Computed values

crystal; space group; functional; result
CaHfPd2; P4/mmm; DFT (r2SCAN); "average QTAIM charge of Ca 1.33 e; average QTAIM charge of Hf 1.71 e; average QTAIM charge of Pd -1.52 e"
orthorhombic Sc4Hf2Zr; Immm; DFT (r2SCAN); "average QTAIM charge of Sc 0.64 e; average QTAIM charge of Hf -1.62 e; average QTAIM charge of Zr 0.69 e"
FeZrTe2; Pmna; r2SCAN+rVV10; "average QTAIM charge of Fe 0.12 e; average QTAIM charge of Zr 1.44 e; average QTAIM charge of Te -0.78 e"
tetragonal BaCe2NiS5; I4/mcm; DFT (r2SCAN); "average QTAIM charge of Ba 1.53 e; average QTAIM charge of Ce 1.87 e; average QTAIM charge of Ni 0.72 e; average QTAIM charge of S -1.20 e"
orthorhombic SrPtAgAl5; Imm2; DFT (r2SCAN); "average QTAIM charge of Sr 1.37 e; average QTAIM charge of Pt -4.18 e; average QTAIM charge of Ag -2.59 e; average QTAIM charge of Al 1.08 e"
rhombohedral Li4NCl; R-3m; DFT (r2SCAN); "average QTAIM charge of Li 0.86 e; average QTAIM charge of N -2.49 e; average QTAIM charge of Cl -0.97 e"
C17H12N2O3; Cc; r2SCAN+rVV10; "average QTAIM charge of C 0.26 e; average QTAIM charge of H 0.17 e; average QTAIM charge of O -1.24 e; average QTAIM charge of N -1.34 e"
hexagonal Co2ZrGa; P6_3/mmc; DFT (r2SCAN); "average QTAIM charge of Co -0.71 e; average QTAIM charge of Zr 1.55 e; average QTAIM charge of Ga -0.13 e"
Mg2AgAu2; C2/m; DFT (r2SCAN); "average QTAIM charge of Mg 1.59 e; average QTAIM charge of Ag -0.56 e; average QTAIM charge of Au -1.31 e"
monoclinic ZrNb5C4; C2/m; DFT (r2SCAN); "average QTAIM charge of Zr 1.92 e; average QTAIM charge of Nb 1.16 e; average QTAIM charge of C -1.93 e"
monoclinic Na2Ca3PbO6; C2/m; DFT (r2SCAN); "average QTAIM charge of Na 0.86 e; average QTAIM charge of Ca 1.54 e; average QTAIM charge of Pb 1.95 e; average QTAIM charge of O -1.38 e"
tetragonal ZrInAl; I4_1/amd; DFT (r2SCAN); "average QTAIM charge of Zr 1.00 e; average QTAIM charge of In -0.76 e; average QTAIM charge of Al -0.24 e"